* scandium gallium aluminum nitride ScGa3Al3N7 (space group Cm), uniaxially strained by -1.5% along [010]: DFT-PBEsol hole conductivity effective mass (directional harmonic mean) 1.013 m₀, strain energy E_s 2.271 meV atom⁻¹, axial stress under uniaxial loading (tensile positive) -4.197 GPa
* chalcopyrite magnesium silicon arsenide: hybrid DFT (HSE06) strong-absorption onset (α = 10 μm⁻¹) 3.016 eV, power reflection coefficient at 589 nm 27.13 %, real part of the complex refractive index at 589 nm 3.174, imaginary refractive index (589 nm) 0.001, real part of the complex refractive index at 193 nm 1.842, imaginary refractive index (193 nm) 2.547
* C14H14N4O6 (space group P-1), pressurized to 1.5 GPa: r2SCAN+D3(BJ) largest H–ligand distance in the first coordination shell 1.107 angstrom, volume change -6.419 %
* Ag5Cd4 (space group I4/mmm): DFT-PBEsol density of states within about 0.2 eV of the Fermi energy 0.266 states/eV per atom
* SnHg2Cd3Se6 (space group C2): DFT-PBEsol density of states within about 0.4 eV of the Fermi energy 0.159 states/eV per atom
* Nb2Au4Cd3 intermetallic (space group P-3m1), with the lattice vectors of Zr2Au4Cd3: DFT (r2SCAN) elastic stiffness constant C33 111.8 GPa, elastic stiffness constant C44 24.29 GPa, Poisson's ratio (Hill) 0.376, longitudinal wave velocity of the polycrystalline aggregate 3.238 km/s, transverse sound velocity v_t of the polycrystalline aggregate 1.443 km/s, elastic Debye temperature θ_D 180.5 K
* iron platinum aluminum carbide Fe2PtAlC (space group P4/mmm): DFT (LDA) magnetization M 0.25 μB/atom
* osmium nickel arsenide Os2Ni9As (space group P4/mmm): DFT-PBEsol density of states within about 0.4 eV of the Fermi energy 1.500 states/eV per atom
* Lu6O12Te (space group R-3): SevenNet-l3i5 (machine-learned potential) Voigt–Reuss–Hill shear modulus 75.47 GPa, VRH-averaged elastic modulus E 195.3 GPa, elastic stiffness constant C11 251.8 GPa, elastic stiffness constant C12 120.4 GPa, elastic stiffness constant C13 99.76 GPa, elastic stiffness constant C33 276.5 GPa
* ordered Cd2SnSe0.5Te2.5 (space group P3m1): MACE-MPA-0 (machine-learned potential) minimum optical phonon frequency ω_min at the Γ point (imaginary modes negative) 11.28 1/cm
* elemental nitrogen (space group C2/m), pressurized to 2 GPa: PBEsol+D3(BJ) effective mass of electrons 1.73 m₀
* Mg2Pb5S5Se2 (space group Cm): DFT-PBEsol effective mass of electrons 0.23 m₀
* As4Ga4HgS (space group R3m), biaxially strained by +2.4% in the (10-10) plane, cell otherwise fixed: hybrid DFT (HSE06) calculated smallest valence-to-conduction band gap at the same k-point 0.705 eV, strain energy E_s 13.53 meV atom⁻¹, average in-plane stress (σ_xx + σ_yy)/2 (tensile > 0) 3.784 GPa
* Ge2InLuO7 (space group C2/m): DFT-PBEsol average nearest-neighbor distance at the 6-coordinate Lu site 2.225 angstrom
* silver indium aluminum selenide Ag3InAl2Se6 (space group I-4), pressurized to 2 GPa: DFT-PBEsol calculated smallest valence-to-conduction band gap at the same k-point 0.712 eV
* BrFeN3O3 (space group P63mc), pressurized to 3 GPa: HSE06+D3 calculated smallest valence-to-conduction band gap at the same k-point 2.351 eV
* TiFe2Cd (space group P4/mmm): MS1 (remark: doubtful) density of states within about 0.2 eV of the Fermi energy 0.591 states/eV per atom, average v_F 3.751 10⁵ m/s, electron spin polarization in an energy window around E_F -37.34 %, maximum local spin moment 2.278 μ_B
* ordered Mg0.875Cd0.125 (space group P-6m2): DFT (r2SCAN) crystal density 2.680 g/cm3, average distance from each atom to its closest neighbor 3.129 angstrom, unit-cell parameter a 6.293 angstrom, cell parameter along the c axis 5.105 angstrom, average nearest-neighbor distance at the 12-coordinate Cd site 3.138 angstrom
* yttrium manganese palladium arsenide Y2MnPd4As3 (space group P-4m2): DFT (r2SCAN) magnetization M 0.45 μB/atom
* ordered BeZnS0.5Te1.5 (space group R3m): hybrid DFT (HSE06) calculated smallest valence-to-conduction band gap at the same k-point 1.685 eV
* Br2I2Li2Zn (space group P1), uniaxially strained by -1% along [010]: hybrid DFT (HSE06) calculated smallest valence-to-conduction band gap at the same k-point 4.543 eV, hole conductivity effective mass (directional harmonic mean) 1.220 m₀, strain energy E_s 0.097 meV atom⁻¹, axial stress under uniaxial loading (tensile positive) -0.102 GPa
* Pb4Ge7C5 (space group Pm): DFT-PBEsol formation enthalpy 0.61 eV per atom
* Co2NiCu3Sn2 (space group Pm): DFT-PBEsol density of states within about 0.2 eV of the Fermi energy 0.756 states/eV per atom, electron spin polarization in an energy window around E_F -36.88 %, maximum local spin moment 1.011 μ_B
* potassium nickel sulfide KNi2S2 (space group I4/mmm): DFT (r2SCAN) elastic stiffness constant C33 61.90 GPa, elastic stiffness constant C44 16.95 GPa, Poisson's ratio (Hill) 0.293, longitudinal wave velocity of the polycrystalline aggregate 4.296 km/s, transverse sound velocity v_t of the polycrystalline aggregate 2.324 km/s, elastic Debye temperature θ_D 295.6 K
* GeNi3Pt3Si2 (space group I-4m2), pressurized to 8 GPa: DFT-PBEsol calculated band-gap energy 0.00 eV
* C10H16N2O3Se4 (space group C2/c), with the lattice vectors of C10H16N2O3S4: r2SCAN+D3(BJ) (remark: without LO-TO splitting) maximum zone-center phonon frequency (no LO-TO splitting) 3221 1/cm
* C5H3ClN2O2 (space group P1): r2SCAN+D3(BJ) (remark: without LO-TO splitting) maximum zone-center phonon frequency (no LO-TO splitting) 3214 1/cm
* C3Fe6N2 (space group R-3m), with the lattice vectors of Al6C3N2: vdW-DF-cx magnetization M 0.80 μB/atom
* Ti5Pt3 intermetallic (space group P4/mmm): DFT-PBEsol formation enthalpy -0.72 eV per atom
* Sb2S3 (space group P21/m): OFR2 (remark: doubtful: it includes the strain energy of another functional's geometry) formation enthalpy -0.28 eV per atom [observed: Sb2S3 (amorphous): formation enthalpy = -151 kJ/mol (298 K, orange form)]
* W3Au intermetallic (space group Pm-3n), uniaxially strained by +0.8% along [111]: SevenNet-l3i5 (machine-learned potential) atomic volume 16.6 Å³/atom
* TaNb2TiCo8 (space group P3m1): MACE-MPA-0 (machine-learned potential) atomic volume 12.7 Å³/atom